When a Zr_Hf-C_O pair in monoclinic hafnia (space group No. 14) (charge -2, on the O site with 4 Hf at 2.14 to 2.25 Å, atom: Hf with 6 O at 2.08 to 2.31 Å and 1 C at 2.10 Å, 2.1 Å from the defect) is calculated with HSE06 ΔSCF on r2SCAN geometries (remark: such values missed their lab check, which had only other elements; the frozen core may make Hf's shifts 10 to 20% too large), the Hf 4f XPS chemical shift relative to the defect-free host is -1.48 eV.
We ran PBEsol ΔSCF on HSE06 geometries on a Hf atom (bonded to 7 O at 1.93 to 2.63 Å and 1 H at 1.96 Å; bonded to the added H; 1.3 Å into the monoclinic HfO2 from the interface) at interstitial H (charge -1; 1.2 Å into the monoclinic HfO2 from the interface) in a stack of monoclinic HfO2(001)/amorphous SiO2 stack (remark: atoms' shifts narrowly missed their lab check; one small model of the interface; the frozen core made Hf's shifts 21% too large in test molecules) and found that its Hf 4f core-electron binding energy (CEBE) minus its mean inside the monoclinic HfO2 without the defect is -0.68 eV, its Hf 4f binding energy shift due to initial-state effects, taking as reference the mean line inside the defect-free monoclinic HfO2 layer is -0.72 eV and its final-state term of ΔEB(Hf 4f) relative to the mean EB inside defect-free monoclinic HfO2 is 0.04 eV.